DFT (r2SCAN) run on C_Si defect near the SiO2/4H-SiC interface, polar-face model 3, 1.6 Å into the 4H-SiC from interface 2, the C face, (000-1), of 4H-SiC against SiO2, at a site bonded to 4 C (remark: one site in one model; includes a wider rearrangement of the stack; the same calculation in HSE06 missed its lab check) finished: defect effective U parameter centered on charge state -1 = -0.52 eV